Computed values

Compound, System, Theory, Remark, Result
"SiH(SiH3)(OH)-H + HF (Si-H cleavage in water, Si cluster model)", "microsolvated by 3 extra waters, 1 mol/L etchant, associative route", ωB97M-V/SMD//B3LYP-D4, this method missed its lab check; the change with temperature is unreliable, Gibbs energy of activation at 80 °C taken as the largest increase from the reactants or any preceding minimum 73.2 kJ/mol; log10 of the pseudo-first-order Eyring rate constant per bond in s⁻¹ at 80 °C and 1 mol/L etchant 2.0
"aqueous-phase rupture of the Si–O linkage in Si(OSiH3)2(OH)-OH, a cluster mimicking SiO2, by HF2⁻ in the presence of NH4⁺", "with 3 extra water molecules treated explicitly, 1 mol L⁻¹ preassembled etchant, via an associative pathway", ωB97M-V/SMD//B3LYP-D4, this method missed its lab check; the change with temperature is unreliable, Gibbs energy of activation at 80 °C taken as the largest increase from the reactants or any preceding minimum 69.7 kJ/mol; log10 of the Eyring rate constant per bond (s⁻¹) at 80 °C and 1 M preassociated etchant 2.6
"TaO(OH)2–OTaO(OH)2 + H3O⁺(aq) (Ta–O acid hydrolysis, Ta2O5 cluster model)", "microsolvated by 3 additional H2O, c(etchant) = 1 mol/L, bond hydrolysis", ωB97M-V/SMD//B3LYP-D4, "this method missed its lab check; the change with temperature is unreliable; the metal has fewer neighbors than in many solids, so may react far more easily than its film; the metal may hold too few waters; ωB97M-V's barriers on metals are below measured ones; forms with a further bridge, which can be much lower, were left out", Gibbs energy of activation at 80 °C taken as the largest increase from the reactants or any preceding minimum 68.3 kJ/mol; log10 of the pseudo-first-order Eyring rate constant per bond in s⁻¹ at 80 °C and 1 mol/L etchant 2.8; Gibbs energy of activation at 160 °C taken as the largest increase from the reactants or any preceding minimum 69.3 kJ/mol; log10 of the pseudo-first-order Eyring rate constant per bond in s⁻¹ at 160 °C and 1 mol/L etchant 4.6
SiH(SiH3)(OH)-SiH3 silicon model cluster with its Si-Si bond oxidized by CH3C(O)OOH + HF in aqueous solution, "multi-step oxidation pathway, 3 extra explicit waters, 1 mol L⁻¹ pre-associated etchant", ωB97M-V/SMD//B3LYP-D4, this method missed its lab check; the change with temperature is unreliable, Gibbs energy of activation at 80 °C taken as the largest increase from the reactants or any preceding minimum 93.5 kJ/mol; log10 of the Eyring rate constant per bond (s⁻¹) at 80 °C and 1 M preassociated etchant -1.0
reaction of Si(OH)3–OSi(OH)3 (model compound for SiO2) with H3PO4 and the H3O⁺ ion that cleaves the Si–O linkage in water, "with 3 extra water molecules treated explicitly, 1 mol L⁻¹ preassembled etchant, via an associative pathway", ωB97M-V/SMD//B3LYP-D4, this method missed its lab check; the change with temperature is unreliable, Gibbs energy of activation at 80 °C taken as the largest increase from the reactants or any preceding minimum 87.0 kJ/mol; log10 of the Eyring rate constant per bond (s⁻¹) at 80 °C and 1 M preassociated etchant 0.0; Gibbs energy of activation at 160 °C taken as the largest increase from the reactants or any preceding minimum 107.0 kJ/mol; log10 of the Eyring rate constant per bond (s⁻¹) at 160 °C and 1 M preassociated etchant 0.1
"solution-phase Si–Br scission by H3PO4 (halogen-etched silicon model cluster Si(SiH3)3–Br, water as solvent)", "microsolvated by 3 extra waters, 1 mol/L etchant, associative route", ωB97M-V/SMD//B3LYP-D4, this method missed its lab check; the change with temperature is unreliable, Gibbs energy of activation at 80 °C taken as the largest increase from the reactants or any preceding minimum 35.9 kJ/mol; log10 of the pseudo-first-order Eyring rate constant per bond in s⁻¹ at 80 °C and 1 mol/L etchant 7.6; Gibbs energy of activation at 160 °C taken as the largest increase from the reactants or any preceding minimum 51.5 kJ/mol; log10 of the pseudo-first-order Eyring rate constant per bond in s⁻¹ at 160 °C and 1 mol/L etchant 6.7
"breaking of the Zn-Se bond in a cluster model of ZnSe, Zn(OH)(H2O)2-SeH, on reaction with HF in the aqueous phase", "1 M etchant, 3 more waters treated explicitly, bond from the metal to the incoming group forms first", ωB97M-V/SMD//B3LYP-D4, "this method missed its lab check; the change with temperature is unreliable; the metal has fewer neighbors than in many solids, so may react far more easily than its film; the metal may hold too few waters; ωB97M-V's barriers on metals are below measured ones", Gibbs energy of activation at 80 °C taken as the largest increase from the reactants or any preceding minimum 60.1 kJ/mol; log10 of the pseudo-first-order Eyring rate constant per bond in s⁻¹ at 80 °C and 1 mol/L etchant 4.0
Sn–O bond-breaking step in the wet etching of SnO2 (modeled by the Sn(OH)3-OSn(OH)3 cluster) by CH3COOH(aq), "1 M etchant, 3 more waters treated explicitly, bond from the metal to the incoming group forms first", ωB97M-V/SMD//B3LYP-D4, "this method missed its lab check; the change with temperature is unreliable; the metal has fewer neighbors than in many solids, so may react far more easily than its film; the metal may hold too few waters; ωB97M-V's barriers on metals are below measured ones; forms with a further bridge, which can be much lower, were left out", Gibbs energy of activation at 80 °C taken as the largest increase from the reactants or any preceding minimum on or off the reaction path 49.2 kJ/mol
aqueous cleavage of the Si-O bond of Si(C(CH3)3)(CH3)2-OSiH3 (a cluster model of a silylated oxide or low-k film) by water (helped by H3PO4), "3 additional explicit water molecules, 1 M etchant, direct pathway without adduct formation", ωB97M-V/SMD//B3LYP-D4, this method missed its lab check; the change with temperature is unreliable, Gibbs energy of activation at 80 °C taken as the largest increase from the reactants or any preceding minimum 130.4 kJ/mol; log10 of the pseudo-first-order Eyring rate constant per bond in s⁻¹ at 80 °C and 1 mol/L etchant -6.4; Gibbs energy of activation at 160 °C taken as the largest increase from the reactants or any preceding minimum 146.6 kJ/mol; log10 of the pseudo-first-order Eyring rate constant per bond in s⁻¹ at 160 °C and 1 mol/L etchant -4.7
hydrolysis of the Si–O bond of Si(OH)3-OH in aqueous solution, "6 additional explicit water molecules, pure water, associative mechanism", ωB97M-V/SMD//B3LYP-D4, this method missed its lab check; the change with temperature is unreliable, Gibbs energy of activation at 80 °C taken as the largest increase from the reactants or any preceding minimum 90.7 kJ/mol; common logarithm of the transition-state theory (TST) rate per bond per second in pure water at 80 °C -0.6; Gibbs energy of activation at 160 °C taken as the largest increase from the reactants or any preceding minimum 107.6 kJ/mol; common logarithm of the transition-state theory (TST) rate per bond per second in pure water at 160 °C 0.0
the aqueous cleavage of the Zr-O bond of Zr(OSiH3)2(OH)-OSiH3 (a cluster model of a silicate of Zr) by OH⁻, "3 further explicit waters, etchant at 1 mol/L, hydrolysis", ωB97M-V/SMD//B3LYP-D4, "this method missed its lab check; the change with temperature is unreliable; the vibrations don't confirm a saddle; the metal has fewer neighbors than in many solids, so may react far more easily than its film; the metal may hold too few waters; ωB97M-V's barriers on metals are below measured ones; forms with a further bridge, which can be much lower, were left out", Gibbs energy of activation at 80 °C taken as the largest increase from the reactants or any preceding minimum 54.4 kJ/mol; log10 of the pseudo-first-order Eyring rate constant per bond in s⁻¹ at 80 °C and 1 mol/L etchant 4.8
HCl-induced Ti–N bond rupture in the oxidized titanium nitride surface model Ti(OH)3-NH2 under aqueous conditions, "via initial addition of the incoming ligand to the metal, 1 M etchant as a preformed complex, 3 added explicit waters", ωB97M-V/SMD//B3LYP-D4, "this method missed its lab check; the change with temperature is unreliable; the metal has fewer neighbors than in many solids, so may react far more easily than its film; the metal may hold too few waters; ωB97M-V's barriers on metals are below measured ones", Gibbs energy of activation at 80 °C taken as the largest increase from the reactants or any preceding minimum 44.3 kJ/mol; log10 of the Eyring rate constant per bond (s⁻¹) at 80 °C and 1 M preassociated etchant 6.3